r²SCAN+rVV10 gives a (0 1 0)-oriented Mo3O8(NO3)2 surface (space group Imm2) an ionization energy (IE) calculated with a semilocal XC functional of 8.70 eV and a semilocal electron affinity χ = E_vac − E_C of 6.41 eV.

hybrid DFT (HSE06) predicts that the barium chromium titanium oxide Ba2Cr2Ti4O13 (space group C2/m) has a theoretical E_g of 3.71 eV.

DFT (r2SCAN) predicts that the lithium thorium nitride LiTh2N3 (space group Immm) has a magnetic moment of 0.00 μ_B/atom.

DFT (r2SCAN) predicts that intermetallic W3Ni4Pd4 (space group C2/m) has a magnetic moment of 0.00 μ_B/atom.

DFT (r2SCAN) gives Ir (space group P-3m1) a magnetic moment of 0.00 μ_B/atom.

r²SCAN+U+rVV10 gives CuSi2O5 (space group P2/m) a theoretical direct band gap of 3.17 eV.

DFT (r2SCAN) gives As in dilute solid solution in hafnium nickel silicide Hf2Ni3Si5 (space group Ibam) a dissolution energy of arsenic of 1.04 eV, an As solution enthalpy at saturation of 1.58 eV, a relaxation volume of the As solute of 3.6 Å3 and an enthalpy of solution at saturation relative to that from the pure element of 0.54 eV.

HSEsol gives the magnesium cadmium indium selenide Mg6Cd2InSe9 (space group P1) a theoretical E_g of 1.07 eV.

hybrid DFT (HSE06) predicts that Rb3As2Cl9 (space group P-3m1) has a theoretical E_g of 3.06 eV.

DFT (r2SCAN) predicts that Y2Co3Ga (space group P63/mmc) has a G-modulus of 45 GPa and an elastic modulus of 118 GPa.

DFT (r2SCAN) gives double perovskite Sr2AlNbO6 a magnetic moment of 0.00 μ_B/atom.

DFT (r2SCAN) predicts that the scandium cobalt silicide ScCo2Si2 (space group I4/mmm) has a ρ of 5.43 g/cm³, an E_hull (compound itself excluded from the hull) of -58 meV/atom, a cohesive energy per atom of 5.28 eV/atom and a density of states at the Fermi energy of 0.42 per eV per atom.

r²SCAN+rVV10 gives the (01-12) surface of rubidium yttrium bismuth telluride RbY2BiTe2 (space group P-3m1) an E_surf of 0.47 J/m^2.

r²SCAN+rVV10 gives Ti3Pt4Sb4 (space group I-42m) an average volume per atom of 21.1 Å3/atom.

DFT (r2SCAN) gives the zirconium copper phosphide ZrCuP2 (space group P4/nmm) a magnetic moment of 0.00 μ_B/atom.

r²SCAN, against HSE06's band edges predicts that N on O's site in Al2SnO4 (space group Ama2) has an acceptor ionization energy of 1.83 eV and a depth of the deepest N level of 1.83 eV.